First-principles data

ZrIn2 (space group I41/amd) was studied in r²SCAN, where its plasma frequency equals 3.5 eV, its Fermi-surface rms of the electron group velocity equals 0.59 ×10⁶ m/s, its D(E_F) including both spins equals 0.30 per eV per atom, its total e–ph coupling constant equals 0.23, its transport e-ph coupling strength (λ_tr) equals 0.25 and its phonon energy at 50% of the integrated transport EPC strength λ_tr equals 14 meV.

Within r²SCAN, KCu4S3 (space group P4/mmm) is found to have a plasma frequency of 2.2 eV, a Fermi-surface rms of the electron group velocity of 0.28 ×10⁶ m/s, a D(E_F) including both spins of 0.42 per eV per atom, a total e–ph coupling constant of 0.27, a transport e-ph coupling strength (λ_tr) of 0.33 and a phonon energy at 50% of the integrated transport EPC strength λ_tr of 10 meV.

ZrSnTe (space group P4/nmm) was studied in PBEsol+SOC, where its ħω_p,a equals 2.5 eV and its c-axis plasma frequency equals 0.86 eV.

Within r²SCAN, Sc3MgZn4 (space group I4/mmm) is found to have a plasma frequency of 3.5 eV, a Fermi-surface rms of the electron group velocity of 0.46 ×10⁶ m/s, a logarithmic moment ω_ln of the Eliashberg function of 15 meV, an Allen–Dynes root-mean-square phonon frequency ω_2 of 19 meV, an electron-phonon coupling constant λ times mean square phonon energy of 100 meV² and a phonon energy at 50% of the integrated e-ph coupling strength λ of 14 meV.

SrGaSn (space group P63/mmc) was studied in r²SCAN, where its plasma frequency equals 1.9 eV, its Fermi-surface rms of the electron group velocity equals 0.50 ×10⁶ m/s, its logarithmic moment ω_ln of the Eliashberg function equals 7.7 meV, its Allen–Dynes root-mean-square phonon frequency ω_2 equals 11 meV, its electron-phonon coupling constant λ times mean square phonon energy equals 29 meV² and its phonon energy at 50% of the integrated e-ph coupling strength λ equals 5.8 meV.

γ-molybdenum monocarbide was studied in r²SCAN, where its plasma frequency equals 4.2 eV, its Fermi-surface rms of the electron group velocity equals 0.60 ×10⁶ m/s, its D(E_F) including both spins equals 0.19 per eV per atom, its total e–ph coupling constant equals 0.18, its transport e-ph coupling strength (λ_tr) equals 0.19 and its phonon energy at 50% of the integrated transport EPC strength λ_tr equals 62 meV. Measurements on MoC (phase not stated) find an electron–phonon coupling constant of 0.67.

Ho2NiAs2 (space group P63/mmc) was studied in r²SCAN, where its plasma frequency equals 2.1 eV, its Fermi-surface rms of the electron group velocity equals 0.41 ×10⁶ m/s, its D(E_F) including both spins equals 0.20 per eV per atom, its total e–ph coupling constant equals 0.24, its transport e-ph coupling strength (λ_tr) equals 0.24 and its phonon energy at 50% of the integrated transport EPC strength λ_tr equals 11 meV.

β-V2N (space group P-31m) was studied in r²SCAN, where its plasma frequency equals 3.5 eV, its Fermi-surface rms of the electron group velocity equals 0.30 ×10⁶ m/s, its D(E_F) including both spins equals 0.53 per eV per atom, its total e–ph coupling constant equals 0.45, its transport e-ph coupling strength (λ_tr) equals 0.46 and its phonon energy at 50% of the integrated transport EPC strength λ_tr equals 26 meV.

Within PBEsol+SOC, Sr2ZnSn3 (space group P63/mmc) is found to have a plasma frequency of 1.5 eV, a Fermi-surface rms of the electron group velocity of 0.43 ×10⁶ m/s, a D(E_F) including both spins of 0.14 per eV per atom, a total e–ph coupling constant of 0.17, a transport e-ph coupling strength (λ_tr) of 0.17 and a phonon energy at 50% of the integrated transport EPC strength λ_tr of 8.7 meV.

Within GGA-PBEsol, Ta3Si (space group P42/n) is found to have a ħω_p,a of 1.7 eV and a c-axis plasma frequency of 1.8 eV.

Within r²SCAN, V2CAs MAX phase is found to have a plasma frequency of 4.1 eV, a Fermi-surface rms of the electron group velocity of 0.35 ×10⁶ m/s, a logarithmic moment ω_ln of the Eliashberg function of 32 meV, an Allen–Dynes root-mean-square phonon frequency ω_2 of 40 meV, an electron-phonon coupling constant λ times mean square phonon energy of 770 meV² and a phonon energy at 50% of the integrated e-ph coupling strength λ of 30 meV.

Within r²SCAN, L12 NbZn3 is found to have a plasma frequency of 4.6 eV, a Fermi-surface rms of the electron group velocity of 0.61 ×10⁶ m/s, a D(E_F) including both spins of 0.32 per eV per atom, a total e–ph coupling constant of 0.19, a transport e-ph coupling strength (λ_tr) of 0.23 and a phonon energy at 50% of the integrated transport EPC strength λ_tr of 19 meV.

Ti2Ir3In2 (space group R-3m) was studied in PBEsol+SOC, where its plasma frequency equals 3.2 eV, its Fermi-surface rms of the electron group velocity equals 0.40 ×10⁶ m/s, its logarithmic moment ω_ln of the Eliashberg function equals 15 meV, its Allen–Dynes root-mean-square phonon frequency ω_2 equals 20 meV, its electron-phonon coupling constant λ times mean square phonon energy equals 96 meV² and its phonon energy at 50% of the integrated e-ph coupling strength λ equals 15 meV.

SrNi2P2 (space group I4/mmm) was studied in r²SCAN, where its ħω_p,a equals 5.6 eV and its c-axis plasma frequency equals 3.2 eV.

BaPdPtSb2 (space group I4/mmm) was studied in PBEsol+SOC, where its ħω_p,a equals 3.5 eV and its c-axis plasma frequency equals 1.9 eV.

Within GGA-PBEsol, tetragonal MnCuAs (space group P4/nmm) is found to have a plasma frequency per spin channel of 1.9 eV, a DOS at E_F per spin channel of 0.15 per eV per atom, an electron-phonon coupling strength for carriers of either spin of 0.24 and a λ_tr (each spin) of 0.24.